DFT results

When Hf2TlC (space group P63/mmc) is calculated with DFT (PBEsol), the density of states within about 0.2 eV of the Fermi level is 0.250 states/eV per atom.
We ran DFT (PBEsol) on Ga₂AlB₂As₅ (space group R3m) (ordered, space group R3m, 20% unlike pairs) and found that its calculated band gap is 0.16 eV.
We ran r2SCAN meta-GGA on D019 MoIr₃ and found that its lattice constant a is 5.512 Å, its lattice constant c is 4.395 Å, its density is 19.31 g/cm³, its mean distance to the nearest neighbour is 2.713 Å, its shortest distance from Mo to its first shell of neighbours is 2.715 Å and its longest distance from Mo to its first shell of neighbours is 2.756 Å. When it is measured, a = 5.487, c = 4.385 Å (MgCd3 type).
We ran HSE06 hybrid DFT on In₄AlN₃P₂ (space group Cm) and found that its volume is 17.6 Å³/atom.
When TaVS2Se2 (space group R3m) is calculated with rev-vdW-DF2, the density of states within about 0.2 eV of the Fermi level is 0.682 states/eV per atom, the spin polarisation near the Fermi level is -25.70 % and the largest spin moment on one atom is 0.742 μB.
When RbCdInCl6 (space group P312) is calculated with DFT (PBEsol), the electron effective mass is 0.60 m_e.
We ran r2SCAN meta-GGA on Mo₄IrCoSi₂ (space group P4̄m2) and found that its transverse speed of sound in a polycrystal is 2.596 km/s and its elastic Debye temperature is 362.2 K.
When TaPd₂Al (space group P6₃/mmc) is calculated with r2SCAN meta-GGA, the density is 10.91 g/cm³, the mean distance to the nearest neighbour is 2.603 Å, the lattice constant a is 4.243 Å, the lattice constant c is 8.218 Å and the mean distance from the Ta site to its 8 nearest neighbours is 2.787 Å.
We ran SevenNet-0+D3(BJ) (machine-learned potential) on Pb₂AlNbO₆ (space group Fm3̄m) (uniaxial strain ε = +1.2% along [110]) and found that its energy relative to the unstrained cell is 1.166 meV/atom and its uniaxial stress, positive in tension is 2.525 GPa.
When α-krypton difluoride is calculated with r2SCAN+D3(BJ), the electron effective mass is 1.08 m_e.
We ran r2SCAN meta-GGA on NbTa₃B₄ (space group Pmm2) and found that its density is 12.48 g/cm³, its mean distance to the nearest neighbour is 2.143 Å, its lattice constant a is 3.158 Å, its lattice constant b is 3.286 Å, its lattice constant c is 8.707 Å and its mean distance from the Nb site to its 7 nearest neighbours is 2.433 Å.
When Ca₂Pt (space group Fm3̄m) is calculated with HSE06 hybrid DFT, the density of states within about 0.2 eV of the Fermi level is 0.242 states/eV per atom and the mean Fermi velocity is 5.557 10⁵ m/s.
We ran r2SCAN meta-GGA on Au₅Zn (space group P6̄2m) (uniaxial strain ε = -1% along [0001]) and found that its mean transverse strain is 0.456 %.
We ran HSE06 hybrid DFT on zinc arsenide (space group P3̄m1) and found that its calculated band gap is 0.00 eV. In the lab, Zn3As2 (tetragonal) shows a band gap of 0.93 eV (300 K).
When TlIBr6 (space group R-3m) is calculated with r2SCAN meta-GGA, the lowest optical phonon at the zone centre (negative if imaginary) is -40.91 cm⁻¹.
We ran SG4 on Hg2PbSiP4 (space group I-4) and found that its formation energy is 0.09 eV/atom.